Computed values

When interstitial H in amorphous InGaZnO4 of low density (4.75 g/cm³) (168-atom sample no. 8, Fermi level at the conduction band minimum, against ½H2) is calculated with HSE06 (relaxed in HSE06) (remark: a learned potential made the glass; not checked against measurements), the formation energy at the most stable site (charge +1) is -1.30 eV and the formation energy at the most stable site (charge -1, counting only the hydride at -1) is 0.23 eV. We ran r²SCAN on O migration by the interstitial mechanism in W in Im-3m (path: the lowest for long-range travel) and found that its migration barrier is 0.16 eV. When the gas-phase ion-pair formation e⁻ + styrene → C8H7⁺ (SMILES [CH]=Cc1ccccc1) (rearranged) + H⁻ + e⁻ is calculated with PBE0-D3(BJ)//ωB97X-D3(BJ) (remark: not checked against measurements), the thermochemical threshold energy at 0 K is 10.35 eV. When the gas-phase reaction AlMe2(SiMe3) → AlMe2 + SiMe3 is calculated with a collision-limit estimate on PBE0-D3(BJ) (remark: not checked against measurements), the log10 of an upper bound on the high-pressure rate constant in s⁻¹ (200 °C) is -12.4, the log10 of an upper bound on the high-pressure rate constant in s⁻¹ (300 °C) is -7.2 and the log10 of an upper bound on the high-pressure rate constant in s⁻¹ (400 °C) is -3.5. When a C atom (in C6H19N2Si, which has no bond to the surface; bonded to 3 H and Si; C-Si 1.84 Å) of reacted SiMe2(NMe2)2 (turned into C6H19N2Si (with H from the slab, with no bond to the surface)) on (0001) surface of ruthenium with every fcc hollow occupied by one hydrogen atom (adsorption density 0.99 nm⁻²) is calculated with RPBE ΔSCF on r2SCAN+rVV10 geometries (remark: its lab check passed, but had no case like this; other products may be lower; the hole is probably overscreened in this small cell; a charge-transfer final state, so the main line may lie higher), the core-level C 1s binding energy (from the Fermi level, calibrated to one measured line) is 285.60 eV. When Ca on Al's site at the I1 stacking fault on (0001) in AlN in P63mc (q = -1) is calculated with HSE06 on r2SCAN geometries (remark: not checked against measurements), the segregation energy (on the site nearest the fault plane, negative if bound, from the side of the polar fault on which the guest's energy is lower) is 0.136 eV and the segregation energy (on the lowest site near the fault, negative if bound, from the side of the polar fault on which the guest's energy is lower) is 0.006 eV. We ran r2SCAN with HSE06 band edges on the Ru_Si defect in Si (μ_i = μ_i(pure element) for every species) (remark: not checked against measurements) and found that its formation energy with Fermi level in mid gap is 0.94 eV and its most stable charge with Fermi level in mid gap is 0.00 e. When 4.5×10²⁰ cm⁻³ In-doped SiC (polytype 3C, F-43m, C-site dopant fraction 0.926%) (non-SOC calculation, ordered array of neutral impurities, host at its undoped r2SCAN lattice constants) is calculated with TASK on r2SCAN geometries (remark: not checked against measurements), the calculated mean energy of the majority-spin impurity band in the gap (above the valence band edge) is 1.33 eV, the calculated bottom of the majority-spin impurity band in the gap (above the valence band edge) is 1.27 eV, the calculated top of the majority-spin impurity band in the gap (above the valence band edge) is 1.40 eV, the filling of the majority-spin impurity band in the gap is 100 %, the share on In of the majority-spin impurity band in the gap is 31 % and the share on In's neighbors of the majority-spin impurity band in the gap is 24 %. When a substrate-free ZrO2 film 5 cation layers thick, cut parallel to the (111) plane of the monoclinic P21/c crystal (1 O_ads (peroxide)/49 Å² on each face) is calculated with r2SCAN+rVV10 (remark: not checked against measurements), the mean bond length of peroxide O bound to 2 cations (at the surface) is 2.27 Å and the mean Bader charge of peroxide O bound to 2 cations (at the surface) is -0.70 e. When an O atom (bonded to 1 In and 3 Zn; 3.08 Å from the defect) at an O vacancy holding one H (charge +1; as H on metal; the missing O was bonded to 3 In and 1 Zn; nearest metals Zn at 1.9 Å, In at 2.2 Å, In at 2.6 Å, In at 2.7 Å and Zn at 2.7 Å) in a-In-Zn-O (cation ratio In:Zn = 1:1) is calculated with r²SCAN (remark: such values missed their lab check; a learned potential made the glass), the quadrupole coupling C_Q of ¹⁷O is -1.35 MHz and the field-gradient asymmetry η is 0.42. We ran transition-state theory on optB88-vdW//r2SCAN+rVV10 on the reaction O-H* + Ru(PhEt)(Et-chd) → O-Ru(PhEt)(Et-chd·H)* (Ru(PhEt)(Et-chd) = (1-ethyl-1,4-cyclohexadiene)(ethylbenzene)ruthenium) on β-Si3N4(0001) with 6.0 OH and 6.0 NH per nm² (1.50 nm² cell, gas at 10 Pa) (remark: r2SCAN+rVV10 missed its lab check on sticking probabilities; a lower path may exist; the slab has a lower form) and found that its Arrhenius activation energy of the reaction from the adsorbed state (250 °C) is 0.98 eV, its log10 of the rate constant of the reaction from the adsorbed state in s⁻¹ (250 °C) is 2.7, its log10 of the reverse rate constant in s⁻¹ (250 °C) is 9.2 and its log10 of the forward rate per site in s⁻¹, ignoring the reverse reaction (250 °C) is -2.6. When rutile TiO2 with 1 Ga for Ti and 1 P for Ti in 8 formula units (lowest arrangement found, stress-free, space group P1) is calculated with GGA-PBEsol (remark: not checked against measurements; functionals give different space groups), the calculated band gap is 2.07 eV. We ran HSE06 on r2SCAN+rVV10 geometries on an unsupported w-GaN(11-20) film (P6_3mc, 5 cation layers) (unpassivated) (remark: not checked against measurements; the k-mesh can miss a band edge) and found that its electron affinity (from the bulk band edge, mean of both faces) is 3.41 eV. When the gas-phase bond fission of SiCl4 yielding SiCl3 + Cl is calculated with CCSD(T)//ωB97X-D3(BJ) (remark: not checked against measurements), the bond dissociation energy at 0 K is 4.69 eV. When an O atom (bonded to 2 In and 1 Ga at 1.80 to 2.13 Å) in a-In-Ga-O (cation ratio In:Ga = 1:1) (quenched, defect-free, sample ID 4) is calculated with r2SCAN with semicore states (remark: such values missed their lab check; a learned potential made the glass), the quadrupole coupling C_Q of ¹⁷O is 5.54 MHz. When gaseous SiHMe2 (name: hydridodimethylsilicon) is calculated with ωB97M-V//ωB97X-D3(BJ), the change in the cation's energy on relaxing from the neutral's geometry is -0.95 eV and the change in the anion's energy on relaxing from the neutral's geometry is -0.56 eV. We ran r²SCAN on H-decorated O vacancy near the interface of amorphous HfO2 on amorphous InGaZn4O7 (2.7 Å from interface 1 on the amorphous InGaZn4O7 side) (remark: one site in one model; includes a wider rearrangement of the stack; a lower structure may be missing; the passivant doesn't stay bonded at the defect; not checked against measurements) and found that its binding energy (positive if bound) relative to interstitial H 5.8 Å into the amorphous InGaZn4O7 (Fermi level at the VBM of amorphous InGaZn4O7) is 0.33 eV and its binding energy (positive if bound) relative to interstitial H 5.8 Å into the amorphous InGaZn4O7 (Fermi level at the CBM of amorphous InGaZn4O7) is 0.33 eV. We ran harmonic transition-state theory on RPBE//rev-vdW-DF2 on the reaction AlH2(hfac)* → AlH2* + hfac* on Al-terminated θ-CuAl2(001) (hfac: hexafluoroacetylacetonate) (remark: the surface itself rearranges; DFT didn't follow the whole path) and found that its log10 of the backward rate constant in s⁻¹ (300 °C, per site at unit coverages) is 4.6. We ran r²SCAN on an O atom (bonded to 1 Hf at 2.10 Å and 2 Zr at 2.12 to 2.17 Å; 3.9 Å into the orthorhombic Hf0.5Zr0.5O2 from the electrode's outer plane that the polarization points away from) in a stack of W(001)/o-Hf0.5Zr0.5O2/W(001) capacitor (remark: one small model of the interface) and found that its Bader charge of O (ground state) is -1.34 e and its gain of electrons on the atom with a core hole (in the bands within about 1 eV of the Fermi level) is 0.00. We ran ωB97M-V with measured sublimation enthalpies on the reaction Rh(Me-amd)(CO)2(g) + 9/4 O2(g) → Rh(s) + 2 CO2(g) + 2 HCN(g) + 2 CO(g) + 3 H2(g) + 1/2 H2O(g) (Me-amd: N,N'-dimethylacetamidinate) (remark: this method missed its lab check) and found that its reaction enthalpy at 298 K is -6.58 eV. When a free-standing 0.44 nm thick (100) film of Ru2Si in Pnma (10 atomic planes, both surfaces ending in Ru 0.18 Å above the adjacent Si plane as cut) is calculated with PBEsol on rescaled r2SCAN geometries (remark: not checked against measurements), the excess energy over the bulk crystal (0 K, surplus atoms referred to diamond Si) is 0.816 eV/atom and the excess energy per nominal surface area (0 K, surplus atoms referred to diamond Si) is 2.22 J/m². We ran HSE on B_Te defect in a free-standing 2H-MoTe2 monolayer (remark: such sites, shapes and spins missed their lab check) and found that its net spin moment (charge -1) is 0.0 μB, its distance from the B atom to its nearest neighbour, Mo (charge -1) is 2.15 Å and its Bader charge of the B atom (charge -1) is -0.42 e. When one Al adatom on free-standing graphene containing a V3 triple vacancy is calculated with RPBE on r2SCAN+rVV10 geometries (remark: not checked against measurements; leaving the opening costs more), the barrier to pass through the sheet from where it lands is 0.27 eV. We ran HSE06 on r2SCAN+rVV10 geometries on polar Pca2₁ Hf0.5Zr0.5O2 containing Ca on 9.38% of cation sites together with compensating O-site vacancies on 4.69% of O sites (σ = 0, one Zr15Hf14Ca3O61 SQS supercell, coherent polarization reversal with polar/spacer layer exchange) (remark: not checked against measurements; a more distorted form of the stress-free polar phase is lower; includes an atom's hop to another site) and found that its switching barrier is 9.3 meV per formula unit. We ran rev-vdW-DF2 on an ordered monolayer of the phosphonic acid C12H27O3P (R-PO(OH)2 → RPO3* + H2, R = dodecyl) on adsorbate-free TiN(100) (4.48 molecules/nm², 2 per cell) (remark: this kind of calculation missed its lab check) and found that its monolayer thickness (from the uncoated surface's top atom to the molecules', not counting H) is 14.9 Å. When rock salt AlN with Er on 41.7% of the cation sites (stress-free, one quasi-random Al28Er20N48 cell) is calculated with GGA-PBEsol (remark: not checked against measurements), the lattice constant a is 4.482 Å. When the etch step SF4(g) → F (on 1 Hf) + F (on 2 Hf) + SF2 (on 1 O) (SF4 breaking its S-F bond) on HfO2(001) (monoclinic phase, bare surface) (1.06 nm² slab cell) is calculated with r2SCAN+rVV10 (remark: the surface is metastable, as it has a lower form), the zero-point correction to the reaction energy (from the separated reactants to the product) is 0.03 eV. When gaseous MnBr (name: manganese monobromide) is calculated with r2SCAN-D4//ωB97X-D3(BJ) (remark: the quintet is spin-contaminated, so the true gap may differ much), the electronic energy of the quintet relative to the septet is 0.81 eV. When the As_i defect in Ge (ground-state configuration along the migration path) is calculated with DD-r2SCAN (remark: a rival form or path lies close; the same calculation in r2SCAN missed its lab check), the relaxation volume (charge 0) is 29.2 Å³. When reacted COS (split into CO (on Ru) and S (on Al and Ru)) on pristine RuAl (110) facet (adsorption density 1.00 nm⁻²) is calculated with r2SCAN on r2SCAN+rVV10 geometries (remark: other products may be lower), the work function with the adsorbate is 5.19 eV. We ran r²SCAN on the inclusion of four cubically stacked layers on (0001) in BeO in P63mc (for the pair of interfaces, repeat distance 52 Å) (remark: not checked against measurements) and found that its calculated band gap narrowing is 0.550 eV, its valence band edge relative to the perfect crystal's is 0.105 eV and its conduction band edge relative to the perfect crystal's is -0.445 eV. We ran r2SCAN+rVV10 on the RuO4/InP(110) adsorption system with a bare substrate (0.68 intact molecules per nm²) (remark: this method missed its lab check; partly dissociated, with a bond stretched by over 18%; at best metastable, as a reacted form is lower in r2SCAN+rVV10) and found that its adsorption energy (negative if bound) is -2.71 eV.